DFT results

monoclinic Re3S3SeTe2 (Cm, monoclinic) by rVV10 -> total magnetic moment per atom 0.1 Bohr magnetons per atom
theta-MnN by optPBE-vdW -> total magnetic moment per atom 0.0 Bohr magnetons per atom